Simulation summary

HSE gives CsRb2MnO4 (I-42m) (at 1.5 GPa) a largest spin moment on one atom of 1.649 μB.